Calculated properties

With GGA-PBEsol, we obtain for NaBaMgCu [P4/nmm] a calculated E_g of 0.00 eV. Calculations on YZrTi2Si2 [P4/nmm, tetragonal] (temperature: 1600) with PET-OMat, by classical dynamics at 300 K yield a linear CTE at 300 K (MD, universal potential) of 9.7 ppm/°C. With an optimally tuned hybrid (PBE-based), we obtain for Ruddlesden–Popper NaYTiO4 [P-421m, tetragonal] a tuned short-range exact-exchange admixture of 25.4 % and a spread Ω of the Wannier function used in the optimal tuning of 1.25 Å². With the study of adsorption in HSE06 (starting from PBEsol's structures), we obtain for the (011) facet of LaTbNi2Si4 [Amm2, orthorhombic] a N adsorption energy (HSE06) of -1.28 eV.